Relaxed structures from a DFT study of the gas-phase ligand exchange WH2Cp2 + AlI3 → WHCp2I + AlHI2

They can include metastable forms and fragments. Learned potentials proposed many of the starting structures.

The reactants' complex (1 Al, 10 C, 12 H, 3 I and 1 W atoms, singlet), relaxed in ωB97X-D3(BJ):
27
pbc="F F F"
W 0.029 0.126 0.073
C -2.064 0.676 -0.705
H -2.974 0.244 -0.295
C -1.276 0.108 -1.766
H -1.545 -0.767 -2.355
C -0.181 0.999 -2.046
H 0.571 0.85 -2.818
C -0.283 2.082 -1.143
H 0.418 2.912 -1.063
C -1.438 1.884 -0.321
H -1.761 2.54 0.487
C 0.14 0.463 2.337
H -0.746 0.636 2.945
C 0.936 1.452 1.679
H 0.756 2.526 1.691
C 2.014 0.793 1.007
H 2.804 1.262 0.424
C 1.895 -0.601 1.285
H 2.546 -1.392 0.916
C 0.753 -0.803 2.096
H 0.396 -1.771 2.441
H 1.04 -0.789 -0.938
H -1.006 -1.144 0.512
Al -0.191 -2.415 -0.859
I -2.598 -3.196 -0.899
I 0.667 -2.623 -3.231
I 1.101 -4.049 0.548
